Calculated properties

Compound  Space group  Case  Functional  Remark  Result
H interstitial in amorphous In-Ga-Zn-O (In:Ga:Zn = 1:1:4)  -  sample #2, 156 atoms  HSE06 (relaxed in HSE06) + transition-state theory with r2SCAN prefactors  a learned potential made the glass; the activation energy is too high, to judge by measurements  common logarithm of the pre-exponential diffusion constant D₀ in cm² s⁻¹, charge state +1, 100 to 400 °C -1.0
intermediate in the gas-phase formation of HfH3(CH3O) and BH2OCH3 from HfH2(CH3O)2 and BH3 via ligand exchange  -  total spin 0, having both the existing and the new bonds  ωB97X-D3(BJ)  -  boron–oxygen distance for the bond that the reaction forms 1.51 angstrom; B-O MBO (bond formed on reaction) 0.79
gas-phase ligand exchange between SnH3Cl and BH3 to form SnH4 and BH2Cl  -  -  CCSD(T)//ωB97X-D3(BJ)  not checked against measurements; its basis overbinds saddles with such heavy atoms, so the barrier is probably too low  enthalpy barrier at 298 K with respect to the free reactants on the singlet potential energy surface 7.9 kJ/mol
6-layer stack of BN in Ab Bc Ca Ab Ca Ab stacking  -  sites labeled bottom to top, uppercase for anions and lowercase for cations  r2SCAN+rVV10  not checked against measurements  Eb per interface 21.71 meV Å⁻²
amorphous In-Zn oxide (In:Zn = 1:5)  -  Zn atom (bonded to 4 O; 3.54 Å from the defect) at an O vacancy (charge 0; the missing O was bonded to 1 In and 3 Zn; nearest metals Zn at 1.7 Å, Zn at 1.9 Å, Zn at 2.0 Å, In at 2.6 Å and Zn at 3.1 Å)  DFT (r2SCAN)  such values missed their lab check; a learned potential made the glass; it may ionize in a larger cell  ⁶⁷Zn quadrupole coupling constant (C_Q) 23.6 MHz; EFG asymmetry parameter η 0.63
alpha-Al2O3  -  Pt_Al defect, charge -2, spin 1/2, about C1 symmetry, nucleus: O with 3 Al at 1.79 to 1.88 Å and 1 Pt at 2.12 Å, 2.12 Å from the atom with the most spin  hybrid DFT (HSE06)  this charge is never the stable one  a_iso(¹⁷O) -53.8 MHz; ¹⁷O anisotropic HFCC A_aniso (A∥ = A_iso + 2A_aniso) -14.8 MHz; ¹⁷O nuclear quadrupole coupling e²Qq/h 1.60 MHz; EFG asymmetry parameter η 0.06; spin density integrated over the atom's Voronoi cell 0.082 electrons; l = 0 projected spin population in the atom's PAW sphere 0.006 electrons
triclinic Ge4SeS3  P-1, no. 2  As_S defect, ordered alloy, Wyckoff position 2i, coordinated by 3 Ge at an average distance of 2.44 Å  DD-RSH-CAM  may be too deep; a charge may not be stable; this method missed its lab check  (0/+1) level relative to the valence band maximum 0.10 eV; (0/+1) level's depth below the conduction band minimum 1.47 eV; (-1/0) level relative to the valence band maximum 0.27 eV; (-1/0) level's depth below the conduction band minimum 1.31 eV
amorphous Si3N4 with 4.3 F and 4.3 NH per nm²  -  N atom (bonded to 2 C, and to Si of the surface) of intact adsorbed pyridine, coverage 0.86 per nm²  r2SCAN ΔSCF on r2SCAN+rVV10 geometries  not checked against measurements; one small patch, and a learned potential made the glass; the surface is metastable, as it has a lower form  initial-state part of the N 1s shift (relative to N bonded to 2 C in gaseous pyridine) 2.64 eV
Mo(CH3)Cl3* + H* -> MoCl3* + CH4* on Mo (111)  -  -  r2SCAN+rVV10//rev-vdW-DF2  this method puts whole depositions too far uphill  ΔE of reaction with adsorbates at infinite separation -0.07 eV
reaction of WF6 gas with 6 SiH(CH3)3 gas to form solid tungsten, 6 SiF(CH3)3(g) and 3 H2(g)  -  -  RPBE//rev-vdW-DF2  this method missed its lab check, putting depositions too far uphill  ΔE_rxn (electronic) -4.98 eV; Gibbs free energy of reaction at 200 °C and 1 bar partial pressure of each gas -6.17 eV; Gibbs free energy of reaction at 300 °C and 1 bar partial pressure of each gas -6.39 eV; Gibbs free energy of reaction at 400 °C and 1 bar partial pressure of each gas -6.63 eV
wurtzite GaN  -  P_N–F_i, overall spin moment 0 μB when the defect charge is +3, 1 μB when it is +2, metastable arrangement when it is +3  hybrid DFT (HSE06)  it has rearranged away from the named sites; one charge is never the lowest (negative U); such values missed their lab check  FWHM at 0 K of the luminescence from electron capture by a centre of charge +3 0.39 eV
gaseous SiH3(NH2)  -  name: aminosilane  binary-encounter-Bethe (BEB) theory on G0W0 levels//ωB97X-D3(BJ)  this method missed its lab check  maximum total electron-impact ionization cross section 7.24 Å²
3C-SiC  -  Mn_Si defect, 3C polytype, charge -2, spin 5/2, about Td symmetry, nucleus: C with 3 Si at 1.82 Å and 1 Mn at 2.06 Å, 2.06 Å from the atom with the most spin, mean of 4 alike  hybrid DFT (HSE06)  -  ¹³C Fermi contact term a -6.89 MHz; ¹³C anisotropic hyperfine parameter b (A∥ = a + 2b) 1.07 MHz; spin density integrated over the atom's Voronoi cell 0.036 electrons; l = 0 projected spin population in the atom's PAW sphere -0.005 electrons; site-projected net spin of p character (PAW sphere) -0.008 electrons
bare (111)-oriented platinum surface  -  ordered monolayer of the phosphonic acid C6H7O3P (R-PO(OH)2 → RPO3* + H2, R = phenyl), grafting density 5 molecules/nm², 2 per simulation cell  optB88-vdW on rev-vdW-DF2 geometries  not checked against measurements  ΔE_rxn per molecule (vs uncoated surface + gas, negative if favourable) -0.43 eV
gaseous MnOBr2  -  name: dibromooxomanganese  r2SCAN-D4//ωB97X-D3(BJ)  not checked against measurements; this method's vertical and adiabatic electronic energies are in an impossible order, so at least one is poor  vertical ionization energy 9.83 eV; first adiabatic ionization energy (cation relaxes to a rearranged structure) 10.11 eV
non-crystalline Ga2O3  -  Ga atom (bonded to 4 O; 3.31 Å from the defect) at interstitial H (charge +1; as a hydroxyl; nearest metals Ga at 2.3 Å, Ga at 2.3 Å, Ga at 2.5 Å, Ga at 2.5 Å and Ga at 3.1 Å)  HSE06 on r2SCAN geometries  such values missed their lab check; a learned potential made the glass  ⁷¹Ga NMR quadrupolar coupling parameter C_Q 15.1 MHz
amorphous oxide with a metal composition of In:Ga:Zn = 3:2:1  -  O atom (bonded to 4 In at 2.13 to 2.35 Å), non-defective cell, melt-quench realization 4  r2SCAN with semicore states  such values missed their lab check; a learned potential made the glass  nuclear quadrupole coupling constant C_Q of ¹⁷O -1.67 MHz
substitutional Ru on Ti sites at the (131) twin boundary in C54 TiSi2  -  1.37 solutes/nm², a < b < c setting  DFT (PBEsol)  not checked against measurements  most-stable-site segregation energy, bulk TiSi2 same-site reference, negative when bound -0.24 eV
the reaction cyclo[CH(O)CHCHCH2CHCH]* + O* → cyclo[CH(O)CHCHCHCHCH]* + OH* on Rh(100)  -  -  RPBE//rev-vdW-DF2  not checked against measurements  ΔE of reaction with adsorbates at infinite separation -0.39 eV
bare (0001)-oriented ruthenium surface  -  C atom (bonded to H, 2 C and Co; C-C 1.46 Å, C-Co 2.11 Å) of intact adsorbed CoCp2, surface concentration Γ = 0.99 nm⁻²  PBEsol ΔSCF on r2SCAN+rVV10 geometries  its lab check passed, but had no case like this; may be in another magnetic state  C 1s binding energy (referenced to the Fermi level, calibrated to one measured line) 285.14 eV
oxygen vacancy (V_O) close to the interface of arsenic-terminated In0.5Ga0.5As(001) with Al2O3  -  3.6 Å into the amorphous Al2O3 from interface 2, the lower As-terminated (001) face of In0.5Ga0.5As against Al2O3, at a site bonded to 3 Al  DFT (r2SCAN)  one site in one model; one charge is only metastable; includes a wider rearrangement of the stack; a lower structure may be missing; the same calculation in HSE06 missed its lab check  Fermi level position above the In0.5Ga0.5As VBM where the stable charge state changes between +2 and +1 1.40 eV
zinc-blende ZnSe  F-43m  N on Se's site next to a vacancy of Se, charge +1, Cs symmetry, local vibrational mode: the 3rd highest of 4, mainly a stretch of Zn-N  DFT (r2SCAN)  the structure may be metastable in r2SCAN  ν_harm 504 cm-1; harmonic frequency calculated in the 64-atom host supercell with one k-point 506 cm-1; harmonic wavenumber after ¹⁴N → ¹⁵N isotopic substitution at the defect N atom 489 cm-1
amorphous indium-zinc oxide (1:2 In:Zn)  -  O atom (neighbours Zn at 2.05 Å (which has 5 O), In at 2.18 Å (5 O), In at 2.25 Å (6 O), In at 2.31 Å (5 O); 3.13 Å from the defect) at an O vacancy with one H 2.0 Å away (charge 0; as H on metal; the missing O was bonded to 2 In and 2 Zn; the metals nearest to the vacant site are Zn at 1.9 Å, In at 2.0 Å, In at 2.2 Å, Zn at 3.0 Å and Zn at 3.3 Å)  HSE06 on r2SCAN geometries  not checked against measurements; a learned potential made the glass; it may ionize in a larger cell; this form is never the stable one in HSE06  isotropic ¹⁷O hyperfine constant a_iso -41.0 MHz; principal ¹⁷O HFCC (smallest in magnitude) -32.7 MHz; ¹⁷O hyperfine principal value (intermediate in magnitude) -33.0 MHz; largest-magnitude principal value of the ¹⁷O hyperfine tensor -57.3 MHz
single W atom adsorbed on Ta(110) with 1/4 of the top-layer Ta atoms replaced by W  -  -  r2SCAN+rVV10  the added element's arrangement is assumed  nearest-neighbor Ta distance at the saddle point of the minimum-barrier hop 2.42 angstrom; vertical distance above the clean surface's outermost atom at the saddle of the minimum-barrier hop 1.81 angstrom; net atomic charge from Bader analysis at the saddle of the easiest hop -0.49 e; magnitude of the adatom's Hirshfeld spin moment at the transition state of the lowest-barrier hop 0.42 μ_B